First-principles data

According to mBEEF, Ba3La3AlGa2Si3 (C2, monoclinic) (remark: doubtful: it includes the strain energy of another functional's geometry) has a ΔE_f of -0.51 eV per atom.

According to optB88-vdW, CaPd2Ga3 (P6/mmm, hexagonal) has a mean density of states in a window of roughly ±0.2 eV centred on E_F of 0.484 states/eV per atom.